DFT results

## low-density amorphous structure of InGaZnO4 at 4.75 grams per cubic centimetre, O atom (bonded to 1 In and 2 Ga; 2.76 Å from the defect) at an O vacancy holding one H (charge -1; as H on metal; the missing O was bonded to 2 In and 1 Ga; nearest metals Ga at 1.6 Å, In at 2.3 Å, Ga at 3.3 Å, In at 3.6 Å and In at 3.7 Å)
LAK on r2SCAN geometries results
remark: such values missed their lab check; a learned potential made the glass; metals trap two of the electrons, and in HSE06 such forms are almost never as stable as charge +1
C_Q(¹⁷O): 4.82 MHz

## amorphous In-Ga-Zn oxide (In:Ga:Zn = 4:2:3), O atom (bonded to 3 In and 1 Zn at 1.98 to 2.38 Å), defect-free, quenched sample 4
r2SCAN with semicore states results
remark: such values missed their lab check; a learned potential made the glass
C_Q(¹⁷O): 2.60 MHz

## amorphous In-Ga-Zn oxide (In:Ga:Zn = 3:1:2), O atom (bonded to 4 In; 2.96 Å from the defect) at interstitial H (charge -1; as H on metal; nearest metals Ga at 1.8 Å, In at 1.8 Å, Zn at 2.9 Å, In at 3.0 Å and In at 3.3 Å)
LAK on r2SCAN geometries results
remark: such values missed their lab check; a learned potential made the glass; usually not the lowest form at this charge
C_Q(¹⁷O): 1.23 MHz

## amorphous In-Ga-Zn oxide (In:Ga:Zn = 1:3:6), O atom (bonded to 1 Ga and 3 Zn at 1.86 to 2.09 Å), defect-free, quenched sample 1
DFT-r2SCAN results
remark: such values missed their lab check; a learned potential made the glass
C_Q(¹⁷O): -2.27 MHz
electric field gradient asymmetry parameter: 0.65